DFT results

At the r2SCAN level, an O atom (bonded to 3 In and 1 Zn; 2.77 Å from the defect) at an O vacancy holding two H (charge +2; as one H on metal and a hydroxyl; the missing O was bonded to 3 In and 1 Zn; nearest metals In at 1.8 Å, Zn at 2.0 Å, In at 2.4 Å, In at 2.6 Å and Ga at 3.5 Å) in amorphous InGaZnO4 (remark: such values missed their lab check; a learned potential made the glass; includes a lasting rearrangement of the glass) shows a ¹⁷O quadrupole coupling C_Q (eQV_zz/h) of 2.80 MHz and an EFG tensor asymmetry of 0.68.